First-principles data

At the r²SCAN molecular dynamics level, one impact of a neutral 25 eV Ne atom on reconstructed bare β-Si3N4(0001) (incident along the normal, on a line that passes 1.78 Å from N 0.8 Å below the top and 0.46 Å from Si 1.9 Å below the top, slab at 0 K, at the moment of the greatest force on the projectile) (remark: one trajectory, not a mean) shows a force on the incident particle of 43.8 eV/Å, a distance from the impinging particle to its closest silicon neighbor of 1.23 Å, a depth of the projectile relative to the highest host atom (positive below, negative above) of 0.90 Å and a kinetic energy E_kin of the bombarding particle of 6.50 eV.
At the r²SCAN molecular dynamics level, one impact of a neutral 25 eV Ar atom on Si(111), with one H on each top Si atom, after 5.2 exchanges per nm² of H for Cl (incident along the normal, aimed at a point 0.1 Å from the highest Si atom, on a line that passes 0.10 Å from H 1.5 Å above the top and 0.10 Å from Si at the top, slab at 0 K, at the moment of the greatest force on the projectile) (remark: one trajectory, not a mean) shows a force on the incident particle of 17.7 eV/Å, a distance from the impinging particle to its closest hydrogen neighbor of 1.26 Å, a depth of the projectile relative to the highest host atom (positive below, negative above) of -2.23 Å and a kinetic energy E_kin of the bombarding particle of 15.24 eV.